Calculated properties

CuPtSb [Cmce]; HISS; density of states within about 0.4 eV of the Fermi energy 0.288 states/eV per atom
SrYPb6 [Fm-3m, cubic], neutral vacancy on the Sr sublattice (V(Sr)), 32-atom simulation cell; LAK; density of states within about 0.4 eV of the Fermi energy 0.456 states/eV per atom